triclinic Sr4Ni11O25 (P-1, triclinic)
functional: r²SCAN+rVV10
volume per atom: 11 Å3/atom

monoclinic Tl2CuPS4 (C2, monoclinic)
functional: r²SCAN
heat of formation: -0.4 eV per atom